Simulation summary

Task: estimate the HSE06 (relaxed in HSE06) result for F on O's site in amorphous InGaZnO4 (cooled at 270 K/ps) (Fermi level at the conduction band minimum, against ½F2 and ½O2) (remark: a learned potential made the glass; not checked against measurements).
Answer: standard deviation of the formation energy over sites, charge state +1 0.36 eV